Calculated properties

We ran r2SCAN+rVV10 on MgIn2SnAs4 (space group No. 121) and found that its largest eigenvalue of κ_lat (r2SCAN, phonon BTE, T = 300 K) is 12.66 W/(m·K).